Formula & Symmetry & Theory & Result \\
\hline
La2MnInSe5 & Cmc21 & r2SCAN+rVV10 & ⟨V_Bader⟩(La) 21.5 Å3; ⟨V_Bader⟩(Mn) 13.5 Å3; ⟨V_Bader⟩(In) 19.9 Å3; ⟨V_Bader⟩(Se) 29.9 Å3 \\
ScIr2Ga & Fm-3m & r2SCAN & ⟨V_Bader⟩(Sc) 8.8 Å3; ⟨V_Bader⟩(Ir) 20.0 Å3; ⟨V_Bader⟩(Ga) 11.2 Å3 \\
CsRb3K2Bi2 & P3m1 & r2SCAN+rVV10 & ⟨V_Bader⟩(Cs) 46.9 Å3; ⟨V_Bader⟩(Rb) 36.6 Å3; ⟨V_Bader⟩(K) 28.6 Å3; ⟨V_Bader⟩(Bi) 84.1 Å3 \\
TiV2Rh & F-43m & r2SCAN & ⟨V_Bader⟩(Ti) 10.0 Å3; ⟨V_Bader⟩(V) 12.3 Å3; ⟨V_Bader⟩(Rh) 22.0 Å3 \\